| Crystal | Space group | Case | Functional | Remark | Result |
|---|---|---|---|---|---|
| Mg2Zn4Se5S | P1, No. 1 | - | r2SCAN meta-GGA | - | mean atomic volume 23.3 Å³/atom |
| Ba2CuO2F | R-3m | - | DFT (PBEsol) | doubtful | hole effective mass (harmonic mean over directions) 5.097 m_0 |
| BaIrSn | P4/nmm, No. 129 | - | PET-MAD-S 1.6 (machine-learned potential) | without LO-TO splitting | highest Γ-point phonon frequency 174 1/cm |
| Li3SbO4 | I4/mmm, No. 139 | - | HSE06 hybrid DFT | - | formation energy per atom -1.88 eV per atom |
| BaAgGa2 | Cmcm | - | DFT (PBEsol) | - | mean atomic volume 24.2 Å³/atom |
| CsCl-type SrTe | - | P = 2 GPa | HSE06 hybrid DFT | - | mean atomic volume 32.1 Å³/atom |
| YPS | Pnma, No. 62 | - | r2SCAN meta-GGA | - | formation energy per atom -1.80 eV per atom |
| AlVO4 | Cmcm, No. 63 | - | BLYP | - | calculated E_g^dir 3.003 eV |